DFT results

PdSe(100) deposited on RbErO2(0001) by r2SCAN+rVV10 => ideal work of separation 0.506 J/m^2, shortest interfacial contact distance 3.33 Å, interface dipole 3.86 eV
F-43m InAs(110) on P2/c ScNbO4(110), fit 2 by r2SCAN+rVV10 => ideal work of separation 0.458 J/m^2, shortest interfacial contact distance 2.21 Å, interface dipole 0.304 eV
Cu3Au(100) deposited on TiN(100) by r2SCAN+rVV10 => ideal work of separation 1.98 J/m^2, shortest interfacial contact distance 1.98 Å, contact potential difference 1.68 eV
Ag(111) deposited on W2C(101) by r2SCAN+rVV10 => ideal work of separation 2.58 J/m^2, work of adhesion (capped at twice the metal surface energy) 2.48 J/m^2, contact angle 0 deg, interfacial spacing d 2.07 Å
ZnV2O6(10-1) deposited on Na2Te(111) by r2SCAN+rVV10 => ideal work of separation 0.364 J/m^2, shortest interfacial contact distance 2.26 Å, interface dipole 1.14 eV
Fm-3m PbS(110) on Pm-3m BaSnO3(110), fit 2 by r2SCAN+rVV10 => ideal work of separation 1.04 J/m^2, shortest interfacial contact distance 2.73 Å, interface dipole 0.312 eV
TaMoN(001) deposited on Fe(100) by r2SCAN+rVV10 => ideal work of separation 2.51 J/m^2, shortest interfacial contact distance 1.95 Å, contact potential difference -0.838 eV
Pnma MoO3(100) on F-43m ZnS(110) by r2SCAN+rVV10 => ideal work of separation 0.301 J/m^2, shortest interfacial contact distance 2.20 Å, interface dipole 0.363 eV
TbAsO4(110) deposited on CaSb2O6(11-20) by r2SCAN+rVV10 => ideal work of separation 1.32 J/m^2, shortest interfacial contact distance 2.08 Å, interface dipole 0.665 eV
NiB(010) deposited on polar orthorhombic ZrO2(110) by r2SCAN+rVV10 (remark: this method failed a lab check: work of separation) => ideal work of separation 1.18 J/m^2
TiC(100) deposited on SrZrN2(10-14) by r2SCAN+rVV10 (remark: this method failed a lab check: work of separation) => ideal work of separation 1.01 J/m^2
YGe3(010) deposited on PtTe(0001), lattice match 2 by r2SCAN+rVV10 => ideal work of separation 1.56 J/m^2, shortest interfacial contact distance 2.96 Å, contact potential difference -2.20 eV
tetragonal MoO2(100) deposited on CuInS2(103) by r2SCAN+rVV10 (remark: this method failed a lab check: work of separation) => ideal work of separation 1.02 J/m^2
NdCd(111) deposited on PtS2(0001) by r2SCAN+rVV10 (remark: this method failed a lab check: work of separation) => ideal work of separation 1.69 J/m^2
HgCdTe2(112) [zincblende (110)] deposited on BeSe(110) by r2SCAN+rVV10 => ideal work of separation 0.168 J/m^2, shortest interfacial contact distance 2.59 Å, interface dipole -0.356 eV
hexagonal ZnS(0001)A [4H polytype] deposited on BaTe3(100) by r2SCAN+rVV10 => ideal work of separation 0.708 J/m^2, shortest interfacial contact distance 2.42 Å, interface dipole 0.400 eV
La2BiO2(101) deposited on RbLaO2(10-14), lattice match 2 by r2SCAN+rVV10 (remark: this method failed a lab check: work of separation) => ideal work of separation 0.782 J/m^2
CuSe2(010) deposited on BP(110) by r2SCAN+rVV10 (remark: this method failed a lab check: work of separation) => ideal work of separation 0.985 J/m^2
SrGd2O4(100) deposited on Y2Ge2O7(100) by r2SCAN+rVV10 => ideal work of separation 1.34 J/m^2, shortest interfacial contact distance 2.18 Å, interface dipole -2.17 eV
LaS(100) deposited on Mg(0001) by r2SCAN+rVV10 => ideal work of separation 0.876 J/m^2, shortest interfacial contact distance 2.94 Å, contact potential difference -1.81 eV
MgTa2O6(101) deposited on B(01-12), lattice match 2 by r2SCAN+rVV10 => ideal work of separation 2.10 J/m^2, shortest interfacial contact distance 1.43 Å, interface dipole -1.52 eV
NiO(100) deposited on MgAl2O4(100) by r2SCAN+rVV10 => ideal work of separation 0.435 J/m^2, shortest interfacial contact distance 1.86 Å, interface dipole -0.492 eV
Mo2B(211) deposited on Au(100) by r2SCAN+rVV10 => ideal work of separation 3.22 J/m^2, shortest interfacial contact distance 2.14 Å, contact potential difference -0.424 eV
ZrN(100) deposited on Cu(100) by r2SCAN+rVV10 => ideal work of separation 2.23 J/m^2, shortest interfacial contact distance 2.26 Å, contact potential difference -2.58 eV